DFT results

- lithium hydride in P-6m2: DFT-r2SCAN volumetric mass density 0.79 g cm⁻³, energy above the lowest-energy combination of other phases 119 meV/atom, cohesive energy of the solid 2.31 eV atom⁻¹ [measured: LiH (Fm-3m): density = 783 kg/m³ (298 K, 7Li isotope), cohesive energy = 112.5 kcal/mol, or 2.439 eV per atom (298 K)]
- Pd2RbSe3 in R-3m: optB86b-vdW volumetric mass density 5.65 g cm⁻³, energy above the lowest-energy combination of other phases 13 meV/atom
- Zr2B2C in P6_3/mmc: DFT-r2SCAN volumetric mass density 6.28 g cm⁻³, energy above the lowest-energy combination of other phases 42 meV/atom, cohesive energy of the solid 7.27 eV atom⁻¹, N(EF) 0.10 per eV per atom
- SrAlHF6 in C2: DFT-r2SCAN volumetric mass density 3.73 g cm⁻³, energy above the lowest-energy combination of other phases 54 meV/atom, cohesive energy of the solid 4.92 eV atom⁻¹
- KGeSiH in P3m1: DFT-r2SCAN volumetric mass density 2.82 g cm⁻³, energy above the lowest-energy combination of other phases 30 meV/atom, cohesive energy of the solid 3.09 eV atom⁻¹
- β-gallium(III) selenide in Cc: r²SCAN+D4 volumetric mass density 5.06 g cm⁻³, energy above the lowest-energy combination of other phases -25 meV/atom
- Li3GeS2Cl in P21/m: DFT-r2SCAN volumetric mass density 2.30 g cm⁻³, energy above the lowest-energy combination of other phases 61 meV/atom, cohesive energy of the solid 3.57 eV atom⁻¹
- Tl2Bi in P-62m: DFT-r2SCAN volumetric mass density 10.27 g cm⁻³, energy above the lowest-energy combination of other phases 28 meV/atom, cohesive energy of the solid 2.14 eV atom⁻¹, N(EF) 0.37 per eV per atom
- MoBa2O5 in P4mm: optB86b-vdW volumetric mass density 5.36 g cm⁻³, energy above the lowest-energy combination of other phases 70 meV/atom
- InPdCa in Pnma: DFT-r2SCAN volumetric mass density 6.39 g cm⁻³, energy above the lowest-energy combination of other phases -26 meV/atom, cohesive energy of the solid 3.63 eV atom⁻¹, N(EF) 0.44 per eV per atom
- LuTcMnAl in F-43m: DFT-PBE volumetric mass density 8.88 g cm⁻³, energy above the lowest-energy combination of other phases 242 meV/atom, cohesive energy of the solid 4.65 eV atom⁻¹, N(EF) 1.42 per eV per atom
- La3Ge6N11 in P4bm: DFT-r2SCAN volumetric mass density 5.89 g cm⁻³, energy above the lowest-energy combination of other phases -31 meV/atom, cohesive energy of the solid 5.09 eV atom⁻¹
- 1T-ZrTe2 in P-3m1: r²SCAN+D4 volumetric mass density 6.08 g cm⁻³, energy above the lowest-energy combination of other phases -78 meV/atom, N(EF) 0.17 per eV per atom [measured: density = 6.38 g/cm³]
- Zn2CaCs2Te4 in Ibam: DFT-r2SCAN volumetric mass density 4.44 g cm⁻³, cohesive energy of the solid 2.82 eV atom⁻¹
- PtGe2Se4 in P2/m: DFT-r2SCAN volumetric mass density 5.85 g cm⁻³, energy above the lowest-energy combination of other phases 76 meV/atom, cohesive energy of the solid 3.71 eV atom⁻¹
- Ca3AsN in Pm-3m: DFT-r2SCAN volumetric mass density 3.26 g cm⁻³, energy above the lowest-energy combination of other phases 6 meV/atom, cohesive energy of the solid 4.07 eV atom⁻¹